Q: What does r²SCAN give for Sc2Pd2Al (space group Immm)?
A: The electron occupation of the 3d subshell per scandium atom is 1.7, the normalized first moment of the occupied Sc 3d projected density of states about EF is -2.17 eV, the electron occupation of the 4d subshell per palladium atom is 9.3, the normalized first moment of the occupied Pd 4d projected density of states about EF is -3.94 eV, the electron occupation of the 3p subshell per aluminum atom is 2.6 and the normalized first moment of the occupied Al 3p projected density of states about EF is -2.68 eV.